First-principles data

o-hafnium(IV) oxide (space group #29), Al-Al pair (Al(Hf)–Al(Hf)), charge -1, spin 1/2, about C1 symmetry, nucleus: Hf with 7 O at 2.03 to 2.30 Å, 2.2 Å from the atom with the most spin | PBEsol on HSE06 geometries (remark: this charge is never the stable one; the electron may be partly the host's own; the isotropic part lacks core polarization) | ¹⁷⁷Hf Fermi contact hyperfine interaction -8.82 MHz | ¹⁷⁷Hf anisotropic hyperfine parameter b (A∥ = a + 2b) -0.24 MHz
silicon dangling bond with two O back-bonds and one Si back-bond near the SiO₂/Si(111) interface, 1.4 Å into the amorphous SiO2 from interface 1, total charge +1, reaction: Si-H + H in a bond of the channel → bare Si + H2 | HISS (remark: one path at one site in one model; the same calculation in HSE06 missed its lab check) | relative energy of the transition state (zero: isolated neutral dangling bond + gaseous H₂ + hole at the top of the Si valence band) 0.32 eV | energy of the final state with respect to the bare neutral dangling bond, a free H₂ molecule and a hole at the silicon valence band maximum -0.92 eV
the aqueous reaction H2O + Si(OH)3(OSc(OH)2(H2O)) → Si(OH)4 + Sc(OH)3(H2O), undissociated molecules at 1 mol/L in pure water, no explicit solvent | r2SCAN-D4/SMD//B3LYP-D4 (remark: checked against only a few measurements) | reaction Gibbs energy ΔrG at 25 °C 18.1 kJ mol⁻¹
cubic perovskite strontium titanium trioxide, substitutional As impurity at the O site (As(O)) | HSE06 (remark: an unsure finite-size correction; the host's gap is unsure; not checked against measurements) | charge-state transition level (7+/5+) referenced to the VBM 0.91 eV | charge-state transition level (7+/5+) under the CBM 2.42 eV